Calculated properties

## loss of a C atom from CNH2* to the Ru(10-11) surface, leaving NH2* + C*
rev-vdW-DF2 results
remark: not checked against measurements
ΔE_rxn (species adsorbed separately): -0.75 eV